Computed values

Compound  System  Theory  Remark  Overall reaction energy per atom removed [eV]
(100) HfF₄  reaction Hf* + 4 F* + 4 NH3(g) → Hf vacancy + Hf(NH2)4(g) + 4 HF(g) at a top Hf atom (originally bonded to 6 F), 1.52 nm² surface cell  ωB97M-V//r2SCAN+rVV10  r2SCAN+rVV10 missed its lab check on which materials etch  8.52
amorphous GaF3  reaction Ga* + 3 F* + HCOOH(g) → Ga vacancy + GaF2(HCOO)(g) + HF(g) at a top Ga atom (originally bonded to 5 F), 1.39 nm² cell  r2SCAN+rVV10  this method missed its lab check on which materials etch; one site of one small amorphous model  2.63